{"compound": "(110)-oriented tetragonal Mn2ZnAl surface", "space_group": "P4/mmm", "system": "7.7 Å thick layer", "method": "PBEsol", "average nearest-neighbor distance [Å]": 2.554, "slab thickness d between the centres of the outermost atoms [Å]": 5.894, "shortest interatomic distance [Å]": 2.528}
{"compound": "(100)-oriented tetragonal Sr2HfTiO6 surface", "space_group": "I4/m", "system": "5.7 Å thick layer", "method": "PBE", "average nearest-neighbor distance [Å]": 2.027, "slab thickness d between the centres of the outermost atoms [Å]": 4.788, "shortest interatomic distance [Å]": 1.776}
{"compound": "β-GaS", "space_group": "P63/mmc", "system": "sheet, 2 layers", "method": "PBE+D3(BJ)", "average nearest-neighbor distance [Å]": 2.356, "distance between the outermost atomic planes [Å]": 12.43, "mean interlayer d-spacing [Å]": 7.763}
{"compound": "trigonal ZrSSe", "space_group": "P3m1", "system": "free-standing 2D crystal, N = 2 layers", "method": "PBE+D3(BJ)", "average nearest-neighbor distance [Å]": 2.598, "distance between the outermost atomic planes [Å]": 8.956, "mean interlayer d-spacing [Å]": 5.904}
{"compound": "(010)-oriented monoclinic PdNi3GeSi surface", "space_group": "P21/m", "system": "5.6 Å thick layer", "method": "PBE", "average nearest-neighbor distance [Å]": 2.366, "slab thickness d between the centres of the outermost atoms [Å]": 4.155, "shortest interatomic distance [Å]": 2.269}
{"compound": "(11-20)-oriented rhombohedral GaBSb2 surface", "space_group": "R3m", "system": "4.0 Å thick layer", "method": "PBEsol", "average nearest-neighbor distance [Å]": 2.305, "slab thickness d between the centres of the outermost atoms [Å]": 2.952, "shortest interatomic distance [Å]": 2.188}
{"compound": "Hf2Zr2AuCu", "space_group": "C2/m", "system": "(100) surface, 22.5 Å film", "method": "PBEsol", "average nearest-neighbor distance [Å]": 2.834, "slab thickness d between the centres of the outermost atoms [Å]": 20.57, "shortest interatomic distance [Å]": 2.744}
{"compound": "(010)-oriented monoclinic Co3NiSi2 surface", "space_group": "P21/m", "system": "3.7 Å thick layer", "method": "LDA", "average nearest-neighbor distance [Å]": 2.273, "slab thickness d between the centres of the outermost atoms [Å]": 1.939, "shortest interatomic distance [Å]": 2.232}